First-principles data

Formula; Case; Functional; Vacuum level offset between the modified and unmodified surfaces (modified minus unmodified), referenced to the bulk-like region of the slab [eV]
GaN(10-10), with one NH2 on each top Ga and one H on each top N, after replacing 4.1 NH2 per nm² by F; 0.99 nm² cell; r2SCAN+rVV10; 1.52